First-principles data

Formula & System & Functional & Remark & Segregation energy relative to the equivalent site in bulk Al₃Sc (negative if bound), most stable site [eV] \\
\hline
Ru substituting for Sc at the Σ5 (210)[001] symmetric tilt grain boundary in L12 Al3Sc & 0.89 solute atoms per nm² & r2SCAN & not checked against measurements & -0.73 \\